Calculated properties

Q: What does RPBE-D3(0) on r2SCAN+rVV10 geometries give for one N2 molecule on free-standing monolayer h-BN with a triangular nine-atom hole (six B and three N) whose 9 rim atoms each carry one H (remark: r2SCAN+rVV10 missed its lab check on the few such cases measured; a lower path may be missing; partly strain, at r2SCAN+rVV10's lattice constant)?
A: The energy at the top of the permeation barrier, measured from the gas-phase level is 0.002 eV and the permeation barrier height E(TS) − E(physisorbed) is 0.164 eV.

Q: What does HSE06-D3(BJ) on r2SCAN+rVV10 geometries give for N2/graphene (one molecule, free-standing sheet, one C6 ring missing, 6 rim C replaced by O) (remark: r2SCAN+rVV10 missed its lab check on the few such cases measured; partly strain, at r2SCAN+rVV10's lattice constant)?
A: The energy at the top of the permeation barrier, measured from the gas-phase level is 0.144 eV and the permeation barrier height E(TS) − E(physisorbed) is 0.278 eV.